DFT results

a bilayer of GaSe-type GaInSe2 (Se-Ga-In-Se from the bottom) on ZrSe2 in AbC CaaC stacking (sites lettered from the bottom, anions in capitals, strained to a common lattice) was studied in HSE06-D3(BJ) on r2SCAN+rVV10 geometries (remark: not checked against measurements; sensitive to the layer spacing, which this method didn't relax), where its energy relative to AbC AbbA stacking equals 132.59 meV per unit cell.

Within PBEsol ΔSCF on r2SCAN geometries, Ca on Ga's site next to Hf on Ga's site in beta-Ga2O3 (space group C2/m) (charge 0, on the Ga site with 6 O at 1.94 to 2.07 Å, atom: Hf with 6 O at 1.96 to 2.16 Å, part of the defect) (remark: such values missed their lab check, which had only other elements; the frozen core may make Hf's shifts 10 to 20% too large) is found to have a ΔE<sub>B</sub>(Hf 4f) relative to Hf_Ga (q = +1) of -0.60 eV.

Within r2SCAN + harmonic transition-state theory, Cl<sub>i</sub> migration in cubic Ni<sub>3</sub>Si (space group #221) (remark: not checked against measurements; the small cell strains the interstitial, raising its energy; the small cell strains the saddle, raising its energy; most of the impurity would be trapped at vacancies, so a measured diffusivity would be lower; reaching this path from the most stable site may cost more) is found to have a log10 of the diffusion coefficient in m²/s at 100 °C of -9.0, a log10 of the diffusion coefficient in m²/s at 400 °C of -8.3, a log10 of the diffusion coefficient in m²/s at 800 °C of -8.1, an Arrhenius activation energy E<sub>a</sub> of diffusion at 400 °C of 0.10 eV and a base-10 logarithm of the Arrhenius prefactor for diffusion in m²/s at 400 °C of -7.6.

Within r2SCAN+rVV10, the band of the bend of OH bonded to three Al (mixed with the antisymmetric Al-O stretch of OH bonded to three Al; the lower in wavenumber of 2 such; 7 modes per cell) on chlorinated α-Al2O3(0001), with 5.1 terminal Cl and 5.1 bridging OH per nm² (in-plane cell area of 1.4 nm²) (remark: less sure, as it couples to atoms that were held) is found to have a share of the assigned vibration in the band of 77 %.

Within HSE06 on r2SCAN+rVV10 geometries, zinc blende Al<sub>0.75</sub>Sc<sub>0.25</sub>N co-doped with 8.33% Mg and 8.33% Si on the cation sites (cell and ions relaxed to zero stress, single Al<sub>28</sub>Sc<sub>12</sub>Si<sub>4</sub>Mg<sub>4</sub>N<sub>48</sub> SQS cell) (remark: not checked against measurements) is found to have a valence-band-edge shift from the wurtzite phase, referenced to the anions of 0.03 eV and a ΔCBM vs. wurtzite, anion alignment of -0.46 eV.

Ga-on-Si substitution near the Si<sub>3</sub>N<sub>4</sub>/polar Al<sub>0.25</sub>Ga<sub>0.75</sub>N interfaces (1.9 Å into the amorphous Si3N4 from interface 1, the metal face, (0001), of Al0.25Ga0.75N against Si3N4, at a site bonded to 4 N, Fermi level at the VBM of Al0.25Ga0.75N, against α-Ga and Si) was studied in r²SCAN (remark: one site in one model; includes a wider rearrangement of the stack; the defect moves or rebonds away from this site; not checked against measurements), where its formation energy (q = +1) equals 2.25 eV.

Ti substituting for Sc at the coincidence interface of Al3Sc(111) with Ti(0001) (solute coverage 1 atom per 0.87 nm², 1:4 coincidence cell, 0° rotation, Ti strained -1.6% and -1.6%) was studied in r²SCAN (remark: not checked against measurements; an idealized interface, with no sites tried inside the Ti), where its segregation energy at the most stable site, relative to a substitutional site in bulk Al<sub>3</sub>Sc (negative = favorable segregation) equals -0.34 eV.

Within r2SCAN+rVV10, polar orthorhombic (Pca21) Hf<sub>0.5</sub>Zr<sub>0.5</sub>O<sub>2</sub> with Zn on 3.12% of the cation sites and compensating vacancies on 1.56% of the O sites ((111) epitaxial film, biaxial strain of -2%, alloy modelled by one Zr<sub>16</sub>Hf<sub>15</sub>ZnO<sub>63</sub> SQS, spatially uniform switching where the spacer layers turn polar and the polar layers turn into spacers) is found to have a transition-state volume per cation of 33.32 Å3 and a calculated electronic band gap (at the transition state) of 4.17 eV.

Scandium at the niobium position (ScNb) in hexagonal NbB<sub>2</sub> (space group #191) was studied in PBEsol on r2SCAN geometries (remark: not checked against measurements), where its solution energy of Sc relative to bulk Sc and bulk Nb equals -1.36 eV.

One impact of a neutral 50 eV Ar atom on reorganized amorphous Si<sub>3</sub>N<sub>4</sub> network with fluorine and NH present (incident at 55° from the normal, on a line that passes 0.90 Å from H 0.7 Å above the top and 0.89 Å from N at the top, slab at 0 K) was studied in r2SCAN+rVV10 on r2SCAN geometries (remark: not checked against measurements; one trajectory, not a mean; a learned potential made the glass), where its net impact-induced energy change after slab relaxation, counting departed species at rest and taking the unimpacted slab plus free projectile as zero equals 6.61 eV.

Within optB86b-vdW on r2SCAN geometries, Na migration by the vacancy mechanism in Ti (space group P63/mmc) (on Ti's site, paired with a vacancy of Ti) (remark: not checked against measurements; a structure wasn't relaxed in its final electronic state) is found to have a migration energy for three-dimensional diffusion of 0.68 eV, a highest transition-state energy among the impurity hops, referenced to the ground-state impurity–vacancy complex of 0.14 eV and an E<sub>b</sub>(solute–vacancy), with E<sub>b</sub> > 0 for attraction of 0.36 eV.

Within r²SCAN, an O atom (bonded to 2 In and 2 Ga; 3.81 Å from the defect) at interstitial H (charge +1; as a hydroxyl; nearest metals Ga at 2.4 Å, Ga at 2.5 Å, Ga at 2.5 Å, Zn at 2.6 Å and In at 3.1 Å) in In-Ga-Zn oxide (amorphous, 1:3:2 metal atomic ratio) (remark: not checked against measurements; a learned potential made the glass; without the cell's charged background, about 0.2 eV higher per unit of positive charge; with the core hole its sign may differ) is found to have an O 1s XPS binding energy shift (initial-state approximation) referenced to the mean of all O sites in the defect-free film of 0.30 eV and an initial-state O 1s core-level binding energy shift relative to the same atom in the defect-free structure of 0.09 eV.

Within rev-vdW-DF2, the net reaction WCl<sub>6</sub> (gas) + 3/2 Si<sub>2</sub>H<sub>6</sub> (gas) ⟶ W (solid) + 3 SiCl<sub>2</sub> (gas) + 9/2 H<sub>2</sub> (gas) (remark: this method missed its lab check, putting depositions too far uphill) is found to have a reaction energy (electronic) of 0.51 eV, a free energy change of the reaction at 200 °C, 1 bar of each gas of -3.04 eV, a free energy change of the reaction at 300 °C, 1 bar of each gas of -3.70 eV and a free energy change of the reaction at 400 °C, 1 bar of each gas of -4.37 eV.

Within DD-RSH-CAM, scandium at the cadmium position (ScCd) in wurtzite CdS (remark: this method missed its lab check) is found to have a highest thermodynamically stable charge state of 1 e and a minimum stable charge state of 0.00 e.

Within DD-PBE0 on HSE06 geometries, nickel at the titanium position (NiTi) in anatase TiO<sub>2</sub> (space group #141) (charge -2, spin 1, about D2d symmetry, nucleus: Ni with 6 O at 2.01 to 2.09 Å, part of the defect and with the most spin) (remark: transition-metal guests' couplings missed their lab check; the orbital term is left out, and may be large) is found to have a dipolar hyperfine parameter T for ⁶¹Ni (A<sub>∥</sub> = A<sub>iso</sub> + 2T) of 0.14 MHz.

A Si atom (bonded to 1 F at 1.62 Å and 3 Si at 2.34 to 2.37 Å; bonded to the added F; 1.0 Å into the Si0.75Ge0.25 from the interface) at a Si dangling bond (backed by three Si, a centre of the Pb family) with added F (charge 0; 0.3 Å into the Si0.75Ge0.25 from the interface) in a stack of SiO2 on Si0.75Ge0.25(110) strained to Si was studied in PBEsol ΔSCF on HSE06 geometries (remark: atoms' shifts narrowly missed their lab check; one small model of the interface; the frozen core made Si's shifts 12% too large in test molecules), where its Si 2p XPS peak shift towards higher binding energy from the mean peak position inside defect-free Si<sub>0.75</sub>Ge<sub>0.25</sub> equals 0.85 eV, its Si 2p initial-state shift with respect to the average binding energy in the interior of the Si<sub>0.75</sub>Ge<sub>0.25</sub> without the defect equals 0.43 eV and its Si 2p CLS, final-state term (zero at the mean line inside defect-free Si<sub>0.75</sub>Ge<sub>0.25</sub>) equals 0.42 eV.